At the r2SCAN+U level, Na2Ti3O7 [P21/m] shows a magnetization M of 0.00 Bohr magnetons per atom.
According to HSE06 hybrid DFT, monoclinic AlGaO3 [C2/m, monoclinic] (temperature: 300) has a κL along c at 300 K (HSE06, phonon BTE) of 22.52 W m-1 K-1.
According to r2SCAN meta-GGA, BeZr4SiB6 [Pmm2, orthorhombic] has a density of 5.71 g/cm³, a decomposition energy (negative if stable) of 108 meV/atom, a cohesive energy of 6.58 eV/atom and a total density of states (TDOS) at EF of 0.12 per eV per atom.
According to r2SCAN+rVV10, LiCdAl3Sb4 [P-42m] has a magnetization M of 0.00 Bohr magnetons per atom.